Within learned potential, on a structure that it relaxed and DFT didn't, NdRh2In7(001) surface (No. 139) is found to have a CH3 adsorption energy from a machine learning potential (structure relaxed with that potential, not DFT) of 0.88 eV.